Within r²SCAN, Mg16Sb32Sr31 (Cm) is found to have a density of 4.28 g/cm3, a formation energy with respect to competing phases of 29 meV/atom, a cohesive energy of 3.17 eV/atom and a DOS at EF of 0.23 per eV per atom.
Within r²SCAN+rVV10, Ba2H6Mg (R-3m) is found to have a density of 3.99 g/cm3, a formation energy with respect to competing phases of 10 meV/atom and a cohesive energy of 2.84 eV/atom.
CuF6Sb (R-3) was studied in r²SCAN, where its density equals 4.18 g/cm3, its formation energy with respect to competing phases equals 59 meV/atom and its cohesive energy equals 3.64 eV/atom.
Measurements on OV (Fm-3m) find a cohesive energy of 6.193 eV per atom (heats of formation). Measurements on OV (rock-salt, Fm-3m) find a density of 5.758 g/cm³ (287 K). OV (Pmmn) was studied in r²SCAN, where its density equals 5.72 g/cm3, its formation energy with respect to competing phases equals 35 meV/atom and its cohesive energy equals 5.98 eV/atom.
GaHfZr2 (P4/mmm) was studied in r²SCAN, where its density equals 8.82 g/cm3, its formation energy with respect to competing phases equals 83 meV/atom, its cohesive energy equals 5.46 eV/atom and its DOS at EF equals 0.70 per eV per atom.
Within r²SCAN, CuLuS2 (P3m1) is found to have a density of 6.46 g/cm3, a formation energy with respect to competing phases of -18 meV/atom and a cohesive energy of 5.07 eV/atom.
B8La2O15 (P2/c) was studied in r²SCAN, where its density equals 4.62 g/cm3, its formation energy with respect to competing phases equals 10 meV/atom and its cohesive energy equals 6.90 eV/atom.
GdAu15Se16 (P2/m) was studied in r²SCAN+rVV10, where its density equals 9.53 g/cm3, its formation energy with respect to competing phases equals 46 meV/atom and its cohesive energy equals 3.44 eV/atom.
Within r²SCAN, Ba2RhH6 (I4/mmm) is found to have a density of 5.34 g/cm3, a formation energy with respect to competing phases of 96 meV/atom, a cohesive energy of 3.17 eV/atom and a DOS at EF of 0.09 per eV per atom.
Experiment gives O5Ta2 (phase not stated) a density of 8.2 g/cm³ (given as specific gravity). B-O5Ta2 (C2/c) was studied in GGA-PBEsol, where its density equals 8.76 g/cm3 and its formation energy with respect to competing phases equals -92 meV/atom.
In experiments on BaCN2 (orthorhombic, Pn21a or Pnma), the density is 3.11 g/cm³ (single crystal, X-ray density, X-ray diffraction). BaCN2 (C2/m) was studied in r²SCAN+rVV10, where its density equals 3.69 g/cm3 and its cohesive energy equals 5.83 eV/atom.
BiO4Pd (Cmmm) was studied in r²SCAN, where its density equals 8.33 g/cm3, its formation energy with respect to competing phases equals 128 meV/atom, its cohesive energy equals 3.67 eV/atom and its DOS at EF equals 0.41 per eV per atom.